Calculated properties

[PET-OMat-S (machine-learned potential)] ZrPdSi2 [Pmc21]: formation energy from the elements = -0.6 eV per atom